Simulation summary

Mg3Zn4O7 (R3m, no. 160), neutral point defect V_O (site 1 of 7), 42-atom cell, from the pure elements by PBE+D3 (remark: doubtful: it includes the strain energy of another functional's geometry) -> E_f 4.55 eV
AlN, neutral point defect N_i, under -0.5% of biaxial strain in the (0001) plane, 36-atom cell, N-rich by MACE-MPA-0 (machine-learned potential) -> E_f 3.99 eV
Ge3Si3C (Cm, no. 8), neutral point defect V_Si (site 6 of 6), 28-atom cell, from the pure elements by DFT (PBEsol) -> E_f 1.77 eV
RhPtCo3Al10 (Pm, no. 6), neutral point defect V_Co (next to 8 Al, 1 Co and 1 Rh), 30-atom cell, from the pure elements by DFT (PBEsol) -> E_f 1.94 eV
cubic BaF2 (Fm-3m, no. 225), neutral point defect V_Ba, 24-atom cell, Ba-rich by DFT (PBEsol) (remark: doubtful: it includes the strain energy of another functional's geometry) -> E_f 13.37 eV
Ta3NbC4 (Pmmm), neutral Nb-on-Ta antisite (site 1 of 2), 32-atom cell, from the pure elements by PET-MAD-S 1.6 (machine-learned potential) -> E_f 0.03 eV
Ge2SSe (Pmn21, no. 31), neutral point defect Se_S, under +2.4% of biaxial strain in the (010) plane (on the ordered crystal's own axes), 32-atom cell, from the pure elements by DFT-LDA (remark: doubtful: it includes the strain energy of another functional's geometry) -> E_f 0.17 eV
CaNi4PbSi2 (P-6m2, no. 187), neutral point defect V_Pb, 32-atom cell, from the pure elements by DFT (PBE) (remark: doubtful: it includes the strain energy of another functional's geometry) -> E_f 1.25 eV
L12 Pd3Pt, neutral point defect V_Pd, 32-atom cell, Pt-rich by MACE-MPA-0 (machine-learned potential) -> E_f 1.21 eV
alumotantite (AlTaO4), neutral point defect V_O (next to 1 Al and 2 Ta), 48-atom cell, from the pure elements by DFT (PBEsol) -> E_f 6.58 eV
Ti3HfCN3 (R3m, no. 160), neutral point defect V_Hf, under +4.5% of biaxial strain in the (0001) plane, 32-atom cell, from the pure elements by optB86b-vdW (remark: doubtful: it includes the strain energy of another functional's geometry) -> E_f 3.75 eV
TaNb2C3 (I4/mmm, no. 139), neutral point defect V_C (next to 2 Nb and 4 Ta), 30-atom cell, from the pure elements by SCAN (remark: doubtful: it includes the strain energy of another functional's geometry) -> E_f 0.55 eV